Computed values

With r²SCAN+U, we obtain for CoSnP2O8 in #11 a formation energy of -2.17 eV per atom.
Calculations on MgZn3Se4 in I-42m with HSE06 hybrid DFT yield a formation energy of -1.00 eV per atom.
With r²SCAN+D4, we obtain for Cd3O(OH)4 in P-3m1 a formation energy of -1.18 eV per atom.
Calculations on TiNiSi-type NiMnGe with r2SCAN meta-GGA yield a formation energy of -0.32 eV per atom.